{"compound": "MgTi2NH", "space_group": "R3m", "method": "DFT (r2SCAN)", "calculated bandgap energy [eV]": 0.00}
{"compound": "YGeSbO6", "space_group": "P312", "method": "DD-r2SCANH with spin-orbit coupling", "calculated bandgap energy [eV]": 7.04}